We ran WC on the barium lead titanium oxide BaPbTi2O6 in Amm2 and found that its hole effective mass mh* harmonically averaged over directions is 0.620 mₑ.